r2SCAN meta-GGA predicts that Sr2Mg16Ag (#160) has a volume per atom of 25.2 Å³/atom.

r2SCAN meta-GGA gives Au2Zn8Ga (#12) a real part of the dielectric function at 633 nm of -29 and an absorptive part ε_2 of the complex permittivity for 633 nm light of 21.

r2SCAN meta-GGA predicts that Ba2ZnO3 (#15) has an electron occupation of the 5p subshell per barium atom of 5.9, a DOS-weighted average of E − E_VBM over occupied Ba 5p states of -11.10 eV, an electron occupation of the 3d subshell per zinc atom of 9.9, a DOS-weighted average of E − E_VBM over occupied Zn 3d states of -4.76 eV, an electron occupation of the 2p subshell per oxygen atom of 5.4 and a DOS-weighted average of E − E_VBM over occupied O 2p states of -1.47 eV.

r²SCAN+rVV10 gives K2TlBSe3 (#11) an E_form of -0.84 eV atom⁻¹.

r²SCAN+rVV10 gives Rb3PaU3S8 (#166) an E_form of -1.78 eV atom⁻¹.

r²SCAN+U gives Na6MnF8 (Fm-3m) a computed min. direct gap of 3.74 eV.

r²SCAN+U predicts that CoInTeO6 (#149) has a ratio of bulk to shear moduli (K/G) of 1.99, a longitudinal sound velocity of 6.82 km/s, a speed of sound (transverse waves) of 3.74 km/s, a Debye-averaged speed of sound of 4.17 km/s, a characteristic Debye temperature Θ of 557 K and a κ_min of 1.6 W/m-K.

r2SCAN meta-GGA predicts that PrNiIn (#189) has a L* (CIELAB colour) of 80, an a* (CIELAB colour) of 1, a b* (CIELAB color) of 3 and a chroma (C*_ab) of 3.

r²SCAN+rVV10 gives C14H18ClCuN4S2 (#2) an E_form of -0.12 eV atom⁻¹.

r2SCAN meta-GGA gives Hf3CoAl3Si2 (P-62m) an unscreened plasma energy of the conduction electrons of 3.07 eV, a minimum Drude plasma frequency over polarization directions of 2.77 eV, an energy of the lowest-lying plasmon of 18.34 eV, a solar energy absorption of an opaque layer of 46 %, a luminous transmittance of a 10 nm thick film of 19 % and a width of the photon-energy range with hyperbolic dispersion of 0.00 eV.

r2SCAN meta-GGA predicts that La3Ir2PdSn3 (#189) has a real part of the dielectric function at 633 nm of 5.3 and an absorptive part ε_2 of the complex permittivity for 633 nm light of 19.

r2SCAN meta-GGA gives Ba5(AsO4)3Cl (#176) a conduction-band density-of-states effective mass of 0.46 m₀, a N_C (300 K) of 7.8e+18 cm^-3, a spacing of the two lowest CBs of 1.00 eV, an effective mass (holes) of 10 m₀, a valence-band density-of-states effective mass of 11 m₀ and a N_V (300 K) of 9.8e+20 cm^-3.